Simulation summary

RhSbTe(100) (Pnma) by DFT (r2SCAN) → vacuum work function 4.89 eV
Pd₆B(110) (C2/c) by r²SCAN+rVV10 → vacuum work function 4.61 eV
Co₂FeTi(103) (P4/mmm) by DFT (r2SCAN) → vacuum work function 4.27 eV
Al₄CoSr(102) (Pmma), spin-paired calculation by DFT-PBEsol → vacuum work function 3.49 eV
Pd₁₃Si₂(012) (P1̄) by DFT (r2SCAN) → vacuum work function 4.84 eV
Zr8O2N7 (R-3m), (0001) surface by DFT (r2SCAN) → vacuum work function 4.66 eV
Li4RhH5 (I4/m), (110) surface by DFT (r2SCAN) → vacuum work function 1.91 eV
Pd₃Hf₅(110) (P4/mmm) by DFT (r2SCAN) → vacuum work function 3.87 eV
SnPt₈(21̄1̄2) (P3̄1m) by DFT (r2SCAN) → vacuum work function 5.29 eV
Re₅WSc₃(101) (Imma) by DFT (r2SCAN) → vacuum work function 2.97 eV
Hf3TaWSi3N (P-31m), (2-1-12) surface by DFT (r2SCAN) → vacuum work function 3.95 eV
Sn₂Fe₄B(110) (I4/mcm) by DFT (r2SCAN) → vacuum work function 4.71 eV
Au₂Y₃TbAs₄(101̄2) (P6₃/mmc) by DFT (r2SCAN) → vacuum work function 3.34 eV
ThLa₂(101̄1) (P6/mmm) by r²SCAN+rVV10 → vacuum work function 3.10 eV
BiTe2 (P-3m1), (10-10) surface by rev-vdW-DF2 → vacuum work function 4.62 eV
Al₂ScGe₂(011̄3) (P3̄m1) by DFT (r2SCAN) → vacuum work function 4.19 eV